Simulation summary

Within PBEsol, rhombohedral cesium germanium iodide is found to have a ΔHf of -0.84 eV/atom.